DFT results

We ran phonons alone in PBEsol, at 300 K on the gallium zirconium nitride GaZr3N2 in #194 and found that its electron mean free path λ (300 K) is 3.2 nm.
When Ga2SiTe in #122 is calculated with full matrix elements in PBEsol, on HSE06's bands, the electron mobility calculated with full electron–phonon matrix elements is 250 cm² V⁻¹ s⁻¹.
When the hafnium platinum carbide Hf6PtC4 in #63 is calculated with r2SCAN, the G-modulus is 135 GPa and the tensile modulus is 333 GPa.
When Heusler Rh2CuSn in Fm-3m is calculated with r2SCAN, the computed E_gap is 0.00 eV.